DFT results

zirconium platinum silicide (ZrPtSi) in No. 216, fixed TiPtSi cell; PBE (remark: without LO-TO splitting); maximum zone-center phonon frequency (no LO-TO splitting) 315 cm-1